When O-site vacancy in 3:1 In:Ga amorphous oxide (cation atomic ratio) (electron chemical potential at the CBM, ½O2 as the reservoir) is calculated with HSE06 (remark: a learned potential made the glass; not checked against measurements), the standard deviation over sites of the formation energy (charge +2) is 0.52 eV.

When V_O containing one H in amorphous In_3Al_1Zn_2O_x (Fermi energy set to the CBM, with respect to ½O2 and ½H2) is calculated with HSE06 (remark: a learned potential made the glass; not checked against measurements; some of its traps are shallow in r2SCAN, and may ionise in a larger cell; at some sites another trap is over 1 eV lower), the standard deviation over sites of the formation energy (charge -1) is 0.67 eV.